Computed values

DFT-r2SCAN run on rhombohedral AlLiS₂ (R3m) finished: elastic constant C44 = 4.02 GPa, Poisson's ratio (Hill average) = 0.357
SevenNet-l3i5 (machine-learned potential) run on trigonal Ti₆N₂O (P3̄1m) finished: elastic constant C44 = 63.38 GPa, Poisson's ratio (Hill average) = 0.303, longitudinal speed of sound in a polycrystal = 7.521 km/s, transverse speed of sound in a polycrystal = 3.995 km/s, elastic Debye temperature = 571.1 K
PET-OMAD-S+D3(BJ) (machine-learned potential) run on rhombohedral Zr₂HfS₃Se₃ (R3) finished: elastic constant C44 = 21.74 GPa, Poisson's ratio (Hill average) = 0.216
SevenNet-l3i5 (machine-learned potential) run on tetragonal Ni₆FeMn (P4/mmm) finished: elastic constant C44 = 103.8 GPa, Poisson's ratio (Hill average) = 0.317
PET-OMAD-S (machine-learned potential) run on tetragonal Ir₄In₂CaGe₄ (I4̄2m) finished: elastic constant C44 = 81.02 GPa, Poisson's ratio (Hill average) = 0.306, longitudinal speed of sound in a polycrystal = 4.659 km/s, transverse speed of sound in a polycrystal = 2.463 km/s, elastic Debye temperature = 308.3 K
MACE-MPA-0 (machine-learned potential) run on In4Sn4BiSb3 (P3m1) finished: elastic constant C44 = 21.89 GPa, highest zone-centre vibration of the computed cell = 114.0 cm⁻¹, energy of mixing from InSnSb and InSnBi in the P3m1 structure = 1.702 meV/atom, Poisson's ratio (Hill average) = 0.317, longitudinal speed of sound in a polycrystal = 2.616 km/s, transverse speed of sound in a polycrystal = 1.354 km/s
DFT-r2SCAN run on scheelite WSrO₄ (I4₁/a) finished: elastic constant C44 = 34.85 GPa, Poisson's ratio (Hill average) = 0.293, longitudinal speed of sound in a polycrystal = 4.394 km/s, transverse speed of sound in a polycrystal = 2.377 km/s, elastic Debye temperature = 322.0 K
PET-OMat-S (machine-learned potential) run on tetragonal InCuHf₂ (I4/mmm) finished: elastic constant C44 = 70.39 GPa, Poisson's ratio (Hill average) = 0.305, longitudinal speed of sound in a polycrystal = 3.837 km/s, transverse speed of sound in a polycrystal = 2.033 km/s, elastic Debye temperature = 252.7 K
PET-OMAD-S (machine-learned potential) run on Y4Ag2InGa (R-3m) finished: elastic constant C44 = 23.92 GPa, Poisson's ratio (Hill average) = 0.317, longitudinal speed of sound in a polycrystal = 3.894 km/s, transverse speed of sound in a polycrystal = 2.015 km/s, elastic Debye temperature = 234.6 K
DFT-r2SCAN run on tetragonal HgLi₂Br₄ (I4̄) finished: elastic constant C44 = 7.87 GPa, Poisson's ratio (Hill average) = 0.324, longitudinal speed of sound in a polycrystal = 2.188 km/s, transverse speed of sound in a polycrystal = 1.116 km/s, elastic Debye temperature = 120.9 K
MACE-MPA-0 (machine-learned potential) run on tetragonal Ti₄HfC₅ (I4/m) finished: elastic constant C44 = 169.8 GPa, Poisson's ratio (Hill average) = 0.198, longitudinal speed of sound in a polycrystal = 8.728 km/s, transverse speed of sound in a polycrystal = 5.356 km/s, elastic Debye temperature = 797.9 K
DFT-PBEsol run on TaWCr2 (Fm-3m) finished: elastic constant C44 = 87.81 GPa, Poisson's ratio (Hill average) = 0.318, longitudinal speed of sound in a polycrystal = 5.469 km/s, transverse speed of sound in a polycrystal = 2.823 km/s, elastic Debye temperature = 391.7 K